When AuAg₂Y₂ [I4/mmm] is calculated with PBEsol, quasi-harmonic to first order, the mean linear thermal expansion at 300 K by PBEsol is 14.1 10⁻⁶/K, the mean linear thermal expansion from 300 to 1000 K by PBEsol is 14.4 10⁻⁶/K, the mean Grüneisen parameter at 300 K by PBEsol is 1.98 and the thermal pressure coefficient at 300 K by PBEsol is 3.83 MPa/K.

When GaNiMg [Imma] is calculated with PBEsol, quasi-harmonic to first order, the mean linear thermal expansion at 300 K by PBEsol is 15.3 10⁻⁶/K, the mean linear thermal expansion from 300 to 1000 K by PBEsol is 16.2 10⁻⁶/K, the mean Grüneisen parameter at 300 K by PBEsol is 1.80 and the thermal pressure coefficient at 300 K by PBEsol is 4.86 MPa/K.

We ran PBEsol, quasi-harmonic to first order on zinc-blende BeSe and found that its mean linear thermal expansion at 300 K by PBEsol is 7.2 10⁻⁶/K, its mean linear thermal expansion from 300 to 1000 K by PBEsol is 9.1 10⁻⁶/K, its mean Grüneisen parameter at 300 K by PBEsol is 0.87 and its thermal pressure coefficient at 300 K by PBEsol is 1.67 MPa/K.

When Cu4PS [P4/mmm] is calculated with PBEsol, quasi-harmonic to first order, the mean linear thermal expansion at 300 K by PBEsol is 19.4 10⁻⁶/K, the mean Grüneisen parameter at 300 K by PBEsol is 2.37 and the thermal pressure coefficient at 300 K by PBEsol is 6.83 MPa/K.

We ran PBEsol, quasi-harmonic to first order on Zr₃O [P-31m] and found that its mean linear thermal expansion at 300 K by PBEsol is 7.3 10⁻⁶/K, its mean linear thermal expansion from 300 to 1000 K by PBEsol is 8.1 10⁻⁶/K and its mean Grüneisen parameter at 300 K by PBEsol is 1.41.

When TaSmC₂ [R-3m] is calculated with PBEsol, quasi-harmonic to first order, the mean linear thermal expansion at 300 K by PBEsol is 7.3 10⁻⁶/K, the mean linear thermal expansion from 300 to 1000 K by PBEsol is 8.4 10⁻⁶/K, the mean Grüneisen parameter at 300 K by PBEsol is 1.92 and the thermal pressure coefficient at 300 K by PBEsol is 4.67 MPa/K.

When orthorhombic MoB is calculated with PBEsol, quasi-harmonic to first order, the mean linear thermal expansion at 300 K by PBEsol is 5.5 10⁻⁶/K, the mean linear thermal expansion from 300 to 1000 K by PBEsol is 6.7 10⁻⁶/K and the mean Grüneisen parameter at 300 K by PBEsol is 1.72.

When OsLaSi₃ [I4mm] is calculated with PBEsol, quasi-harmonic to first order, the mean linear thermal expansion at 300 K by PBEsol is 8.1 10⁻⁶/K, the mean linear thermal expansion from 300 to 1000 K by PBEsol is 8.8 10⁻⁶/K and the mean Grüneisen parameter at 300 K by PBEsol is 1.48.

When Tl₉Tb [Cmmm] is calculated with PBEsol, quasi-harmonic to first order, the mean linear thermal expansion at 300 K by PBEsol is 27.7 10⁻⁶/K, the mean Grüneisen parameter at 300 K by PBEsol is 2.20 and the thermal pressure coefficient at 300 K by PBEsol is 3.34 MPa/K.

When YPd2Ge2 [I4/mmm] is calculated with PBEsol, quasi-harmonic to first order, the mean linear thermal expansion at 300 K by PBEsol is 12.5 10⁻⁶/K, the mean linear thermal expansion from 300 to 1000 K by PBEsol is 12.9 10⁻⁶/K, the mean Grüneisen parameter at 300 K by PBEsol is 2.02 and the thermal pressure coefficient at 300 K by PBEsol is 4.54 MPa/K.

When Th₃As₄ [I-43d] is calculated with PBEsol, quasi-harmonic to first order, the mean linear thermal expansion at 300 K by PBEsol is 8.4 10⁻⁶/K, the mean linear thermal expansion from 300 to 1000 K by PBEsol is 8.6 10⁻⁶/K, the mean Grüneisen parameter at 300 K by PBEsol is 1.61 and the thermal pressure coefficient at 300 K by PBEsol is 2.66 MPa/K.

When Na2Sr2PbO5 [P-1] is calculated with PBEsol, quasi-harmonic to first order, the mean linear thermal expansion at 300 K by PBEsol is 15.9 10⁻⁶/K, the mean linear thermal expansion from 300 to 1000 K by PBEsol is 17.2 10⁻⁶/K, the mean Grüneisen parameter at 300 K by PBEsol is 1.42 and the thermal pressure coefficient at 300 K by PBEsol is 3.50 MPa/K.